Calculated properties

formula; space group; functional; remark; energy of mixing from Ti2MoNi and Al2MoNi in the P4/mmm structure [meV/atom]
NiMoAlTi; Cmm2, #35; HISS; doubtful: the cell and its end members may not have kept one structure; 11.74